With r2SCAN, we obtain for NdB6 (space group Pm-3m) a mean Bader basin volume (Nd) of 18.3 Å³ and a mean Bader basin volume (B) of 8.7 Å³.

With r2SCAN, we obtain for GaPdRhNi (space group #216) a mean Bader basin volume (Ni) of 10.6 Å³, a mean Bader basin volume (Rh) of 15.9 Å³, a mean Bader basin volume (Pd) of 15.4 Å³ and a mean Bader basin volume (Ga) of 11.0 Å³.